{"compound": "surface reaction SiH(CH₃)₃_ads → SiH(CH₃)₂_ads + CH₃_ads on Ir(111) with a Cl precoverage of 7.8 × 10¹⁴ atoms/cm²", "system": "A = 1.03 nm²", "method": "rev-vdW-DF2", "remark": "this method missed its lab check on clean surfaces' barriers; the saddle has no imaginary mode on a rigid slab; the layer rearranges into a higher form than its reference, and a lower one may exist; the search may have missed a lower arrangement of the layer; the saddle is mainly another motion than the bond's breaking", "activation barrier from the adsorbed reactant [eV]": 2.60, "energy of the transition state relative to the gas-phase reactant [eV]": 2.29, "energy of the transition state less that on the clean surface, both relative to the gas [eV]": 1.74}
{"compound": "the reaction HCOOH* → CHOH* + O* on Rh(211) precovered with 1.7 (MeCp) per nm²", "system": "1.78 nm² cell", "method": "rev-vdW-DF2", "remark": "this method missed its lab check on clean surfaces' barriers; the layer has a lower arrangement that the search missed", "activation barrier from the adsorbed reactant [eV]": 0.84, "reverse activation barrier from the separately adsorbed products [eV]": 1.06}